Calculated properties

- Si<sub>2</sub>GeO<sub>6</sub> in C222, biaxially strained by -1% in the (010) plane: rigid-ion Morse (force field) E(ε) − E(0) 1.718 meV per atom, ⟨σ<sub>∥</sub>⟩ (tension positive) -1.863 GPa
- AuNa<sub>2</sub>P in Cmcm, uniaxial strain ε = -0.5% along [001]: DFT-PBE E(ε) − E(0) 0.090 meV per atom, uniaxial stress σ (positive in tension) -0.136 GPa
- GeSi<sub>13</sub> in R3m, biaxially strained by -1% in the (0001) plane: Tersoff (force field) E(ε) − E(0) 2.702 meV per atom, ⟨σ<sub>∥</sub>⟩ (tension positive) -2.168 GPa
- Ga5Al3Se8 in P3m1, +3% biaxial strain in the (0001) plane: MACE-MPA-0+D3(BJ) (machine-learned potential) E(ε) − E(0) 13.26 meV per atom, ⟨σ<sub>∥</sub>⟩ (tension positive) 2.731 GPa
- BiSb<sub>3</sub>SeTe<sub>5</sub> in R3m, +3% uniaxial deformation along [1-100], cell otherwise fixed: PET-MAD-S 1.6+D3(BJ) (machine-learned potential) E(ε) − E(0) 5.541 meV per atom, uniaxial stress σ (positive in tension) 1.766 GPa
- Al<sub>3</sub>Cu<sub>3</sub>AgPt<sub>5</sub> in P2/m, biaxially strained by -3% in the (100) plane: EAM (force field) (remark: doubtful: it relaxed to a cell whose proportions differ from the given one's by over 8%) E(ε) − E(0) 18.37 meV per atom, ⟨σ<sub>∥</sub>⟩ (tension positive) -6.856 GPa
- Sc7InN8 in P2/m, +3% biaxial strain in the (001) plane: DFT-PBE E(ε) − E(0) 27.53 meV per atom, ⟨σ<sub>∥</sub>⟩ (tension positive) 12.15 GPa
- ordered In0.5Ga0.25Al0.25Sb in Pmm2, No. 25, -3% uniaxial strain along [010]: PET-MAD-S 1.6 (machine-learned potential) E(ε) − E(0) 5.672 meV per atom, uniaxial stress σ (positive in tension) -1.889 GPa
- Pt<sub>3</sub>Ta<sub>5</sub>Si<sub>8</sub> in Pm, +2.25% equibiaxial strain in (001), other strain components zero: PET-OMAD-S (machine-learned potential) E(ε) − E(0) 15.81 meV per atom, ⟨σ<sub>∥</sub>⟩ (tension positive) 6.929 GPa
- nickel oxide in R-3m, biaxially strained by -1.2% in the (11-20) plane: MACE-MPA-0 (machine-learned potential) E(ε) − E(0) 3.370 meV per atom, ⟨σ<sub>∥</sub>⟩ (tension positive) -4.660 GPa
- FeNi<sub>3</sub> in Pmmn, +3% equibiaxial strain in (001), other strain components zero: DFT-PBE (remark: doubtful) E(ε) − E(0) 24.78 meV per atom
- Co2GeSi in P21, +1% biaxial strain in the (001) plane, other dimensions held: SevenNet-0 (machine-learned potential) E(ε) − E(0) 2.635 meV per atom, ⟨σ<sub>∥</sub>⟩ (tension positive) 3.483 GPa